Computed values

TaBaO3(110) surface (Pm-3m)
functional: r²SCAN+rVV10
vacuum work function: 3.27 eV

PtGeS (Pca2_1), share: 6
functional: PBE0 with 6% exact exchange
PBE0 bandgap (6% HF exchange): 1.06 eV